| compound | system | method | remark | mean ICOHP of the intact back bonds to Cu before the modification (surface Cu bonded to 3 H of the added atoms) [eV] | mean ICOHP of the intact back bonds to Cu after the modification (surface Cu bonded to 3 H of the added atoms) [eV] |
|---|---|---|---|---|---|
| initially clean Cu(110) after adsorption of 16.7 H atoms per nm² | 0.72 nm² surface cell | r²SCAN+rVV10 | a rebuilt layer, which a real surface needn't reach; from a provisional projection | -0.90 | -0.67 |